Computed values

Cu (copper) [Fm-3m], suspended 0.63 nm diameter [110]-oriented nanowire, temperature 300 K, axial current flow, 7 atoms in the 1D unit cell by RPBE on rescaled r2SCAN geometries (remark: not checked against measurements) => conductance in the ballistic limit (Fermi energy shifted by -0.2 eV) 4.97 G₀, conductance in the ballistic limit (Fermi energy shifted by -0.1 eV) 5.27 G₀, conductance in the ballistic limit (Fermi energy shifted by +0.1 eV) 5.99 G₀, conductance in the ballistic limit (Fermi energy shifted by +0.2 eV) 5.71 G₀
bixbyite indium sesquioxide [Ia-3], fluorine-germanium pair (F_i–Ge_In), charge +1, spin 1/2, on the In site with 6 O at a mean 2.18 Å, about C1 symmetry, nucleus: In with 6 O at 2.10 to 2.37 Å, 2.37 Å from the atom with the most spin by HSE06 (remark: a lower, rearranged state exists; the isotropic part lacks core polarization) => smallest-magnitude principal value of the ¹¹⁵In hyperfine tensor -33.7 MHz, A(¹¹⁵In) principal value (second largest in magnitude) -33.8 MHz, largest-magnitude principal value of the ¹¹⁵In hyperfine tensor -38.4 MHz
reaction RuO(cymene)* → RuO* + cymene* on Ru(10-15), cymene: p-cymene by rev-vdW-DF2 (remark: this method puts whole depositions too far uphill; a bond is so stretched that an adsorbate may be little more than its pieces) => reaction energy with each species adsorbed separately -0.39 eV
(010)-oriented β-Ga2O3 with a hydroxylated surface, 5.8 terminal and 5.8 bridge-bonded OH per nm², reaction O-GaMe2* + N2O → O-GaMe(OMe)* + N2 (oxidant's insertion; following O-H* + GaMe3 → O-GaMe2* + CH4; the grafted Ga is bonded to one O and one OH of the surface), lateral cell area of 1.37 nm² by ωB97M-V//r2SCAN+rVV10 (remark: not checked against measurements) => E_a (relative to the adsorbed state) 2.42 eV, apparent activation energy (TS relative to the separated reactants) 2.01 eV, backward barrier from the adsorbed products 5.57 eV, energetic span of the reaction path, desorption included (largest rise from any state to a later one) 2.42 eV